Simulation summary

NpPm2N4 (Pbam) | r2SCAN meta-GGA (remark: 4f levels left out) | formation energy with SOC: -1.669 eV per atom